First-principles data

| compound | symmetry | functional | result |
|---|---|---|---|
| Ag$_2$Sb$_4$Te$_3$ | #164 | DFT-r2SCAN | solar absorptivity of a planar surface 23 %; −ε$_1$/ε$_2$ at 633 nm 0.76; reflectance (633 nm) 70 %; light transmittance τ$_v$ of a layer of thickness 10 nm under daylight illumination 20 %; reflectance contrast between polarisations at 633 nm 5 points; average interband ε$_2$ from 800 to 2500 nm 59.8 |
| r-TiAl$_2$ | - | DFT-r2SCAN | solar absorptivity of a planar surface 43 %; −ε$_1$/ε$_2$ at 300 nm 0.00; reflectance (300 nm) 45 %; light transmittance τ$_v$ of a layer of thickness 10 nm under daylight illumination 23 % |
| TiRh7 | Fm-3m | DFT-r2SCAN | solar absorptivity of a planar surface 22 %; −ε$_1$/ε$_2$ at 800 nm 0.70; reflectance (800 nm) 79 %; light transmittance τ$_v$ of a layer of thickness 10 nm under daylight illumination 11 % |
| ZnZrTe | #129 | r2SCAN+rVV10 | solar absorptivity of a planar surface 49 %; −ε$_1$/ε$_2$ at 633 nm 0.00; reflectance (633 nm) 45 %; light transmittance τ$_v$ of a layer of thickness 10 nm under daylight illumination 37 %; reflectance contrast between polarisations at 633 nm 5 points |